DFT (PBEsol) predicts that Ga₃LuY₃B (Cm, #8) (remark: doubtful: the cell and its end members may not have kept one structure) has an energy of mixing from Y3LuB4 and Y3LuGa4 in the Cm structure of 130.8 meV/atom.